1. SrScPt2Ga2 (P-3m1): GGA-PBEsol C33 98.41 GPa, C44 21.20 GPa, Poisson's ratio νH in the Hill approximation 0.344, polycrystalline P-wave velocity 3.731 km s⁻¹, isotropic aggregate VS 1.820 km s⁻¹, Debye characteristic temperature from elastic data 223.6 K
2. TiMo3S2Te6 (P3m1): r2SCAN+rVV10 ΔEf -0.5 eV/atom
3. Mg2TiO4 (Imma), (010) in-plane biaxial strain of -0.8%: r²SCAN effective mass of electrons 1.70 m_e
4. V5Mo3 (P4/mmm): CHGNet 0.3.0 (machine-learned potential) volume per atom 14 Å3/atom
5. Hf8Ni (I4/mmm): AM05 density of electronic states g(E) within roughly 0.2 eV on either side of the Fermi level 1.506 states/eV per atom
6. orthorhombic tridymite (SiO2) (C2221), (010) in-plane biaxial strain of +2.4%, no out-of-plane cell relaxation: DSH computed electronic band gap 10.6 eV [lab value: unstrained SiO2 (phase not stated): band gap = 9.0 eV (indirect)]
7. TaMo2B2 (P4/mbm), (001) in-plane biaxial strain of +0.8%: r²SCAN (001) out-of-plane strain -0.467 %
8. Be3Zn3S4Te2 (P3m1), -0.75% biaxial strain in the (0001) plane: HSE (0001) out-of-plane strain 0.355 %
9. Sr2Au6In (Fm-3m), pressurized to 1 GPa: SCAN computed electronic band gap 0.0 eV
10. Ti6MoFe (I4/mmm), +2.25% uniaxial strain along [001], other dimensions held: r²SCAN computed electronic band gap 0.0 eV
11. Y2ScAlN4 (C2/m), +2% uniaxial strain along [010], other dimensions held: SCAN computed electronic band gap 0.7 eV
12. V6CoPd (Pm-3): SevenNet-l3i5 (machine-learned potential) polycrystalline P-wave velocity 6.272 km s⁻¹, isotropic aggregate VS 2.763 km s⁻¹, Debye characteristic temperature from elastic data 393.5 K
13. Ti2Cu4Ni2B (I4/mmm): r²SCAN volume per atom 12 Å3/atom
14. Sr2HfPtO6 (Fm-3m), pressurized to 2.5 GPa: GGA-PBEsol median optical transition energy 7.142 eV
15. CrWFe10 (Cm): r²SCAN density of electronic states g(E) within roughly 0.4 eV on either side of the Fermi level 1.250 states/eV per atom
16. Y5CN4 (I4/m): GGA-PBEsol density of electronic states g(E) within roughly 0.2 eV on either side of the Fermi level 0.352 states/eV per atom